Simulation summary

formula & system & functional & remark & result \\
\hline
HCHO adsorbed on Rh(111) already carrying 6.0 Cl adatoms per square nanometre & in-plane cell area 1.01 nm² & r²SCAN+rVV10//rev-vdW-DF2 & the same calculation in rev-vdW-DF2 missed its lab check on clean surfaces; the slab's lower magnetic state isn't used & adsorption energy (negative if bound) -0.83 eV; change in adsorption energy from the clean surface (positive if weaker) 0.56 eV \\
CoCl$_{2}$ on Co/Si-terminated CoSi(100) in the presence of preadsorbed chlorine (8.5 × 10¹⁴ atoms/cm²) & in-plane cell area 1.17 nm² & optB88-vdW//rev-vdW-DF2 & the same calculation in rev-vdW-DF2 missed its lab check on clean surfaces; the surface itself rearranges; the layer rearranges into a higher form than its reference, and a lower one may exist; an adsorbed state may be short-lived & adsorption energy (negative if bound) -0.77 eV; change in adsorption energy from the clean surface (positive if weaker) 3.08 eV \\
SiH2I2 adsorbed on Si-terminated CoSi2(111) precovered with 5.4 Co per nm² & 1.12 nm² cell & optB88-vdW//rev-vdW-DF2 & the same calculation in rev-vdW-DF2 missed its lab check on clean surfaces; an adsorbed state may be short-lived; it may split as it lands & adsorption energy (negative if bound) -2.79 eV \\
AlI$_{3}$ on Al-terminated Al$_{3}$Ta(110) with a preadsorbed CH$_{3}$O density of 8.6 × 10¹⁴ cm⁻² & in-plane cell area 1.4 nm² & r²SCAN+rVV10//rev-vdW-DF2 & the same calculation in rev-vdW-DF2 missed its lab check on clean surfaces; an adsorbed state may be short-lived; the layer has a lower arrangement that the search missed & adsorption energy (negative if bound) -0.61 eV \\
MoO2(acac)2 adsorbed on Mo(321) precovered with 9.0 NH per nm² & 1.67 nm² cell, acac: acetylacetonate & r²SCAN+rVV10//rev-vdW-DF2 & the same calculation in rev-vdW-DF2 missed its lab check on clean surfaces; the layer rearranges into a higher form than its reference, and a lower one may exist; the search may have missed a lower arrangement of the layer & adsorption energy (negative if bound) -4.41 eV \\
Sn(NMe2)4 adsorbed on bare monoclinic HfO2(001) & 0.95 intact molecules per nm² & rev-vdW-DF2//r²SCAN+rVV10 & not checked against measurements; the clean slab may have lower forms & adsorption energy (negative if bound) -3.70 eV \\
ZrCl4 adsorbed on fluorinated MgO(111), with 13.1 bridging F per nm² & coverage 1.09 per nm², intact & HSE06-D3//r²SCAN+rVV10 & not checked against measurements & adsorption energy (negative if bound) -0.66 eV \\
aniline adsorbed on Ge(111), with one H on each top Ge atom & 0.80 intact molecules per nm² & HSE06-D3//r²SCAN+rVV10 & not checked against measurements & adsorption energy (negative if bound) -0.53 eV \\
N$_{2}$H$_{4}$ adsorbate on Ir(211) with an existing adlayer of 1.6 C5H4Me per nm² & in-plane cell area 1.82 nm² & r²SCAN+rVV10//rev-vdW-DF2 & the same calculation in rev-vdW-DF2 missed its lab check on clean surfaces & adsorption energy (negative if bound) -1.89 eV \\
NH$_{2}$/a-Al$_{2}$O$_{3}$, clean amorphous surface & 0.90 intact molecules per nm² & rev-vdW-DF2//r²SCAN+rVV10 & not checked against measurements; one small patch, and a learned potential made the glass & adsorption energy (negative if bound) -1.80 eV \\
CH3 adsorbed on Al-terminated γ-TiAl(110) precovered with 7.3 Br per nm² & 1.37 nm² cell & optB88-vdW//rev-vdW-DF2 & the same calculation in rev-vdW-DF2 missed its lab check on clean surfaces; the surface itself rearranges; an adsorbed state may be short-lived; the layer has a lower arrangement that the search missed; may include a further rebuilding of the surface & adsorption energy (negative if bound) -2.34 eV \\
Al(CH3CH(CH2)CH3)3 adsorbed on Al/Sc-terminated Al3Sc(111) precovered with 2.0 Me-amd per nm² & 2.03 nm² cell, Me-amd: N,N'-dimethylacetamidinate & RPBE//rev-vdW-DF2 & the same calculation in rev-vdW-DF2 missed its lab check on clean surfaces & adsorption energy (negative if bound) 1.31 eV; change in adsorption energy from the clean surface (positive if weaker) 0.94 eV \\
SiH(NMe2)3 adsorbed on GaN(0001), with OH on three in four of the top Ga atoms and H2O on the rest & 0.95 intact molecules per nm² & RPBE-D3//r²SCAN+rVV10 & not checked against measurements; the slab has an unscreened polarization field; the surface is metastable, as it has a lower form & adsorption energy (negative if bound) -0.60 eV \\
NO on the (0001) surface of ruthenium precovered with 5.9 CH$_{3}$ species per nm² & in-plane cell area 1.02 nm² & r²SCAN+rVV10//rev-vdW-DF2 & the same calculation in rev-vdW-DF2 missed its lab check on clean surfaces & adsorption energy (negative if bound) -2.85 eV; change in adsorption energy from the clean surface (positive if weaker) 0.05 eV \\
SiH3(NMe2) adsorbed on Si(111), with one OH on each top Si atom & 0.87 intact molecules per nm² & r²SCAN+rVV10 & not checked against measurements; an idealized termination & adsorption energy (negative if bound) -0.57 eV \\
acetylacetone (enol) adsorbed on bare tetragonal SrTiO3(001), SrO-ended & 0.83 intact molecules per nm² & r²SCAN+rVV10 & the real surface's reconstruction is left out; at best metastable, as a reacted form is lower in r2SCAN+rVV10; a bond of the surface opens & adsorption energy (negative if bound) -1.91 eV \\